Simulation summary

Task: estimate the r²SCAN-D4//ωB97X-D3(BJ) result for the gas-phase protolysis Ti(N(CH3)2)4 + CH3OH → Ti(N(CH3)2)3(CH3O) + HN(CH3)2 (remark: the same calculation in ωB97M-V missed its lab check on transition metals' reaction enthalpies).
Answer: reaction enthalpy at 298 K -64.4 kJ/mol

Task: estimate the ωB97M-V/SMD//B3LYP-D4 with 12 explicit outer waters plus a DLPNO-CCSD(T) correction found without them result for [MoO2(O2)(H2O)2](aq) + H2O2(aq) = [MoO(O2)2(H2O)2](aq) + H2O (ligand, in any protonation state: peroxide) (remark: not checked against measurements, and ωB97M-V/SMD's mean absolute error on binding constants is 1.8 log units).
Answer: log10 of the equilibrium constant at 25 °C 6.7

Task: estimate the r²SCAN+rVV10 result for one Ag atom on free-standing monolayer 1H-MoS2 with one S vacancy in the top face, under 4% biaxial tensile strain (transition-state structure for through-plane migration across the sheet).
Answer: height above the sheet's mid-plane -1.70 Å, Bader charge of Ag 0.33 e, Hirshfeld moment of Ag 0.01 μB, net spin moment 1 μB, shortest Ag-S distance 2.28 Å and shortest Ag-Mo distance 2.72 Å

Task: estimate the r²SCAN+rVV10 result for the etch step (*NH)SiF3 + HF(g) + H2O(g) → *NH2 + H2O(g) + SiF4(g) (HF breaking the last Si-N back bond, with H2O as the proton's relay) on (101) surface of α-cristobalite SiO2 with a single-silanol density of 4.9 nm⁻² (1.63 nm² surface cell) (remark: not checked against measurements).
Answer: co-adsorption energy of both molecules before reaction (negative if bound) -1.35 eV, reaction energy (from the separated reactants to the separated products) -0.66 eV, reaction energy (from the separated reactants to the adsorbed products, before desorption) -1.48 eV and desorption energy of both gaseous products 0.82 eV

Task: estimate the HSE06 (partly with r²SCAN force constants) + T-matrix and Boltzmann transport result for Pb on C's site in 3C-SiC (space group F-43m) (neutral, 1e20 defects/cm³) (remark: the same calculation in r2SCAN missed its lab check).
Answer: lattice thermal conductivity at 200 K 176 W/(m K), lattice thermal conductivity at 400 K 133 W/(m K) and lattice thermal conductivity at 600 K 105 W/(m K)

Q: What does ωB97M-V//ωB97X-D3(BJ) give for gaseous CoCl2(NCMe) (name: (acetonitrile)dichlorocobalt)?
A: The change in the cation's energy on relaxing from the neutral's geometry is -0.35 eV and the change in the anion's energy on relaxing from the neutral's geometry (the anion is in loosely held pieces) is -0.77 eV.

Task: estimate the r²SCAN result for an O atom (neighbours Zn at 1.88 Å (which has 4 O), Zn at 1.95 Å (5 O), In at 2.10 Å (5 O); 2.62 Å from the defect) at interstitial H (charge -1; as H on metal; nearest metals In at 1.8 Å, In at 2.5 Å, In at 2.9 Å, Zn at 3.3 Å and Zn at 3.5 Å) in amorphous phase of In-Ga-Zn-O with 4:1:1 cation stoichiometry (remark: not checked against measurements; a learned potential made the glass; usually not the lowest form at this charge; includes a lasting rearrangement of the glass; without the cell's charged background, about 0.2 eV higher per unit of positive charge; with the core hole its sign may differ).
Answer: initial-state O 1s binding-energy shift (relative to its element's mean in the defect-free film) -0.47 eV and initial-state O 1s binding-energy shift (relative to the same atom without the defect) -0.96 eV

Task: estimate the CCSD(T)//ωB97X-D3(BJ) result for bond breaking in a free ReBr molecule to give neutral Re and Br atoms (remark: not checked against measurements; includes a large, rough spin-orbit shift; a ground state's spin is unsure).
Answer: bond dissociation energy at 0 K 2.51 eV

Q: What does r²SCAN+rVV10 give for O2 on the bare (110) surface of rutile SnO2 (intact molecule, surface coverage 0.78 nm^-2)?
A: The net Bader charge on the adsorbate is 0.00 e, the vacuum level shift on adsorption is -0.23 eV and the magnitude of the adsorbate's Hirshfeld spin moment is 1.92 μB.

Q: What does PBEsol give for anatase TiO2:Zr (1 Zr_Ti per 8 f.u.) ((101) film at -2% biaxial strain, space group Cm, the ideal anatase cell's axes) (remark: not checked against measurements; the cell is polar, so this may be a frozen ferroelectric's response; includes local shifts around the defects)?
A: The ionic polarization from formal charges is 2.0 μC/cm².

Task: estimate the HSE06 on r²SCAN geometries result for an O atom (bonded to 2 In and 1 Zn; 3.96 Å from the defect) at an O vacancy holding one H (charge +1; as H on metal; the missing O was bonded to 2 In and 2 Zn; nearest metals Zn at 1.9 Å, In at 2.1 Å, In at 2.9 Å, Zn at 3.1 Å and Ga at 3.1 Å) in amorphous In-Ga-Zn oxide (In:Ga:Zn = 3:1:2) (remark: such values missed their lab check; a learned potential made the glass).
Answer: quadrupole coupling C_Q of ¹⁷O 4.57 MHz

Q: What does PBEsol give for tetragonal HfO2:Te (P42/nmc, Te at 12.5% of cations) (cell and ions relaxed to zero stress, single Hf28Te4O64 SQS cell) (remark: the same calculation in r2SCAN+rVV10 missed its lab check; the tetragonal cell is distorted, and is tetragonal only on average)?
A: The mean static permittivity (at fixed strain) is 46.9, the lowest principal static permittivity (at fixed strain) is 23.3, the middle principal static permittivity (at fixed strain) is 37.8 and the highest principal static permittivity (at fixed strain) is 79.7.

Q: What does HSE06 on r²SCAN geometries give for an O atom (bonded to 1 In, 2 Ga and 1 Zn at 1.91 to 2.14 Å) in amorphous In-Ga-Zn oxide (In:Ga:Zn = 1:2:1) (defect-free, quenched sample 4) (remark: such values missed their lab check; a learned potential made the glass)?
A: The quadrupole coupling C_Q of ¹⁷O is -2.77 MHz.

Task: estimate the r²SCAN result for a B dopant on an O site (B(O)) in magnesium aluminate spinel (space group Fd-3m, #227) (remark: this charge state isn't settled).
Answer: Bader charge of the B atom (defect charge -3) -3.50 e

Task: estimate the rev-vdW-DF2 result for NH3 adsorbed on Rh(111) precovered with 1.3 (Cp) per nm² (1.57 nm² cell) (remark: this method missed its lab check on clean surfaces).
Answer: adsorption energy (negative if bound) -0.97 eV

Task: estimate the PBEsol ΔSCF on r²SCAN+rVV10 geometries result for a C atom (bonded to 3 H and O; C-O 1.40 Å) of intact adsorbed Ti(OMe)4 on pristine RuAl(110) (coverage 1.00 × 10¹⁴ cm⁻²) (remark: its lab check passed, but had no case like this).
Answer: core-level C 1s binding energy (from the Fermi level, calibrated to one measured line) 285.76 eV

Task: estimate the HSE06 result for a single N-for-O substitution in an amorphous oxide with cation composition In:Ga:Zn = 3:1:1 (O site originally coordinated by three Zn (1.96, 2.06, 2.14 Å) and one In (2.08 Å)) (remark: a learned potential made the glass; not checked against measurements, and a related check on crystals missed; a single hole may be bound too weakly; one site in one model).
Answer: transition level below conduction band (+1/0) 0.48 eV, transition level below conduction band (0/-1) 0.09 eV, transition level above valence band (+1/0) 1.91 eV and transition level above valence band (0/-1) 2.30 eV

Task: estimate the transition-state theory on ωB97M-V//r²SCAN+rVV10 result for the reaction MoO2Cl2 → MoO2Cl* + Cl* on Mo native oxide, modeled as a-MoO3 with 4.1 OH/nm² (at a gas pressure of 10 Pa, in a 1.46 nm² simulation cell) (remark: r2SCAN+rVV10 missed its lab check on sticking probabilities; a lower path may exist; from a constrained structure, not a true saddle; one patch of a glass that a learned potential made; with estimated vibrations).
Answer: log10 of the rate constant of the reaction from the adsorbed state in s⁻¹ (250 °C) 9.3

Task: estimate the r²SCAN result for an extra W atom in amorphous Ta4N (relaxed from the largest voids, mean over sites) (remark: not checked against measurements; a learned potential made the glass).
Answer: solution energy (against bulk W) 0.75 eV

Q: What does r²SCAN+rVV10 give for Sc/Ta co-doped orthorhombic Pbcn Hf0.5Zr0.5O2 with 12.5% Sc and 12.5% Ta on the cation sites (cell and ions relaxed to zero stress, single Hf12Zr12Sc4Ta4O64 SQS cell)?
A: The effective coordination number of Ta is 5.7, the mean bond length of Ta is 1.983 Å, the effective coordination number of O is 2.9 and the mean bond length of O is 2.071 Å.

Q: What does LAK give for AuIn2 (space group Fm-3m) (r2SCAN structure)?
A: The mean Fermi velocity is 13.4 ×10⁵ m/s.

Q: What does r²SCAN give for (111) cleavage with N replacing Si atoms at the fracture plane in silicon (space group Fd-3m, #227) (N at the cleaved surface after relaxation, N areal density 1.95 nm⁻², i.e. 1 per 4 in-plane primitive cells, uncharged cell, interlayer spacing 2.36 Å at the cut)?
A: The Bader charge of N is -2.21 e, the shortest N-Si distance is 1.718 Å, the height of N above the outermost host atom is -0.74 Å and the magnetic moment of N is 0.01 μB.

Task: estimate the r²SCAN+rVV10 result for the reaction Si-CH3 + H2S → Si-SH + CH4 of one molecule with one Si-CH3 bond in amorphous organosilicate dielectric (SiCOH) averaging 0.67 methyl groups per silicon atom (simulated as Si27C18O45H54) (unreacted molecule beside one 1.84 Å bond chosen for a low-energy saddle point, where the attacked Si has 3 O and 1 C neighbours and the leaving C has 3 H and 1 Si, its other bonds lying at 109°, 112° and 112° to this one) (remark: the glass is a bond-switching model).
Answer: distance from the attacked Si to the leaving C 1.84 Å, distance from the attacked Si to the molecule's S 4.45 Å, distance from the molecule's S to the transferred H 1.34 Å and distance from the leaving C to the transferred H 4.48 Å

Task: estimate the r²SCAN+rVV10 on r²SCAN geometries result for decohesion between adjacent (111) planes in cobalt disilicide (space group Fm-3m, #225) (CaF2-type, interlayer spacing 1.53 Å at the cut, Si termination on both faces) (remark: not checked against measurements).
Answer: relaxed work of separation (both faces together, in the 1×1 cell) 3.84 J/m², rigid work of separation (both faces together, unrelaxed) 3.95 J/m² and peak traction (in rigid separation, estimated at r2SCAN's peak opening) 32.4 GPa

Task: estimate the r²SCAN result for w-AlN:Sc with Sc at 16.7% of cation sites ((0001) film, -1% biaxial strain, one Al40Sc8N48 SQS) (remark: the same calculation in r2SCAN+rVV10 missed its lab check).
Answer: optical permittivity perpendicular to c 4.56 and optical permittivity along c 4.78

Task: estimate the PBEsol + Kubo-Greenwood result for Si lattice sites left vacant at random in vanadium disilicide (space group P6222, #180) (Si-site fraction 18%, overall site fraction 12.2/100, no phonons, direction-averaged) (remark: not checked against measurements; the host has few or slow carriers, so it may be off severalfold; the lattice partly rebuilt itself on relaxing; a cell changed shape, which a film might not allow).
Answer: residual resistivity 205 μΩ cm and residual resistivity per defect concentration 17 μΩ cm per % of sites

Q: What does r²SCAN give for a Sc monovacancy (V(Sc)) in bixbyite scandium oxide (-3 charge state, on the 6-fold coordinated Sc site (Sc–O = 2.12 Å)) (remark: such values missed their lab check)?
A: The initial-state O 1s binding-energy shift from the perfect crystal (mean over 6 atoms 2.4 Å from the defect's centre) is -1.32 eV.

Q: What does scalar-relativistic LDA give for an isolated pair of neutral Mo and Pd atoms (lowest electronic state found, relative to the separate atoms) (remark: not checked against measurements)?
A: The interaction energy (0.7 Å apart) is 930.7 eV, the interaction energy (0.8 Å apart) is 541.1 eV, the interaction energy (0.9 Å apart) is 317.4 eV, the interaction energy (1 Å apart) is 190.3 eV, the interaction energy (1.1 Å apart) is 116.1 eV and the interaction energy (1.2 Å apart) is 70.85 eV.

Task: estimate the transition-state theory on rev-vdW-DF2//r²SCAN+rVV10 result for MoF6 adsorbed on a-Si3N4 with 4.3 F/nm² and 4.3 NH/nm² (at a gas pressure of 10 Pa, in a 1.16 nm² simulation cell) (remark: not checked against measurements; one patch of a glass that a learned potential made; the slab has a lower form).
Answer: log10 of the equilibrium fractional coverage by the intact molecule, ignoring reactions (250 °C) -11.5

Task: estimate the harmonic transition-state theory on optB88-vdW//rev-vdW-DF2 result for the reaction Ti(CH3)2(Cp)* → Ti(CH3)2* + (Cp)* on Al-terminated Al3Ti(110) (remark: the same calculation in rev-vdW-DF2 missed its lab check on barriers; only an estimate, as no saddle converged).
Answer: log10 of the forward rate constant in s⁻¹ (200 °C) 0.7, log10 of the forward rate constant in s⁻¹ (300 °C) 2.8, log10 of the forward rate constant in s⁻¹ (400 °C) 4.3 and log10 of the backward rate constant in s⁻¹ (300 °C, per site at unit coverages) 6.0

Q: What does r²SCAN+rVV10 give for one Xe atom in hydrogenated amorphous carbon with 36 atomic percent hydrogen (simulated as C96H54) (solute at rest in its lowest-energy site in one amorphous cell, centred 2.33 Å from the nearest atom of the solute-free host, minimum solute–host separation r(Xe–H) = 2.45 Å) (remark: the glass is a bond-switching model)?
A: The Bader charge of Xe is 0.06 e, the largest displacement of an atom of the glass is 0.39 Å and the strain energy of the glass is 0.35 eV.

Task: estimate the PBEsol (partly with r²SCAN force constants) + T-matrix and Boltzmann transport result for O on N's site in wurtzite AlN (space group P63mc) (charge +1, no free-carrier scattering, 1e20 defects/cm³, averaged over directions) (remark: the same calculation in r2SCAN missed its lab check on dopants that give free carriers; the defect's scattering is probably a little low).
Answer: lattice thermal conductivity at 200 K 515 W/(m K), lattice thermal conductivity at 400 K 184 W/(m K) and lattice thermal conductivity at 600 K 112 W/(m K)